Simulation summary

SnPt2S6, two-dimensional structure by HSE06 -> calculated band gap 2.39 eV
Pt2Al3 [P-3m1] by AM05 -> density of states within about 0.2 eV of the Fermi level 0.172 states/eV per atom
Pd2Ni2GeSi3 [Pm], +0.75% uniaxial strain along [001] by PBE -> density of states within about 0.2 eV of the Fermi level 0.342 states/eV per atom, energy relative to the unstrained cell 0.309 meV/atom, uniaxial stress, positive in tension 0.871 GPa
Hf4MoN5 [R-3m] by WC -> calculated band gap 0.00 eV
MoReS3Se [P-6m2, #187], +3% biaxial strain in the (0001) plane, other dimensions held by PBE+D3(BJ) -> mean distance to the nearest neighbour 2.430 Å, shortest distance from S to its first shell of neighbours 2.372 Å, longest distance from S to its first shell of neighbours 2.423 Å
Nb2Cr2CN [P4mm, #99], +3% uniaxial strain along [100] by PET-OMAD-S (machine-learned potential) -> energy relative to the unstrained cell 8.078 meV/atom, uniaxial stress, positive in tension 7.782 GPa
antifluorite Rb2Se [Fm-3m] by HSE03 -> calculated smallest direct gap 2.924 eV
TiNbGe2Si2 [C2, #5] by PBEsol -> volume 14.9 Å³/atom